Crystal  Space group  Case  Functional  Remark  Result
Ta4GaTe2Se2S4  No. 44  -  optB88-vdW  -  volume 23.5 Å^3/atom
InSn2Te3(11-20) surface  No. 164  slab thickness = 8.8 Å  r2SCAN  -  IP 4.53 eV
Nb2PtAl3(10-10) surface  No. 194  slab thickness = 4.5 Å  BEEF-vdW  doubtful: it includes the strain energy of another functional's geometry  surface energy γ 2.15 J m-2
In2Ga4Te3S3  -  free-standing 2D crystal  TASK  doubtful  IP 5.84 eV
sodium hydrosulfide  No. 160  tellurium dopant on a sulfur site, 1 in every 12 substituted  r2SCAN  -  substitution energy 1.28 eV
BaFe2Si2  No. 139  -  PBEsol  -  DOS within ~0.2 eV of EF 0.793 states/eV per atom; Voigt–Reuss–Hill shear modulus 53.72 GPa; modulus of elasticity (Hill average) 128.9 GPa; elastic constant C11 190.3 GPa; elastic constant C12 46.45 GPa; elastic constant C13 38.37 GPa
Zr3Se4Te2  -  sulfur dopant on a tellurium site in a sheet, doped with 10% sulfur  TASK  -  EA 4.68 eV
ordered Y3Sc0.5Ga0.5N4  No. 166  neutral yttrium monovacancy (site 2 of 3), supercell size: 48 atoms, reference: pure elements  optPBE-vdW  doubtful: it includes the strain energy of another functional's geometry  formation energy E_f 8.75 eV
Ti3MoAl2  P-3m1  -  BEEF-vdW  -  DOS within ~0.4 eV of EF 0.603 states/eV per atom
LuTeH  P-6m2  (11-20) surface, 5.8 Å film  HSE06  -  computed energy band gap 1.68 eV
ordered Sn0.25Ge0.3125Si0.4375  No. 156  carbon dopant on a silicon site (site 5 of 7), 1 in every 21 substituted  PET-OMAD-S (machine-learned potential)  -  substitution energy 2.49 eV
Ti5TaSb2  No. 115  neutral titanium on the antimony site, supercell size: 32 atoms, reference: pure elements  r2SCAN+SOC  doubtful: it includes the strain energy of another functional's geometry  formation energy E_f 1.40 eV
Sr5Ag3  No. 69  lanthanum dopant on a strontium site (4-fold site), 1 in every 20 substituted  HSE06  -  DOS within ~0.4 eV of EF 0.630 states/eV per atom
TiTaIr2(1 1 0) surface  No. 123  slab thickness = 10.2 Å  HSE06  -  workfunction 4.57 eV
monoclinic Ba2CuSi2O7  -  neutral argon at an interstitial site, 24 atoms/cell  r2SCAN  doubtful: two programs disagree under PBEsol  computed widest band gap in the vicinity of the Fermi level 2.584 eV; computed gap between the highest occupied and lowest unoccupied levels 1.313 eV
In6AsSb5  No. 5  neutral antimony monovacancy (site 5 of 5), supercell size: 36 atoms, reference: pure elements  r2SCAN+rVV10  doubtful: it includes the strain energy of another functional's geometry  formation energy E_f 2.77 eV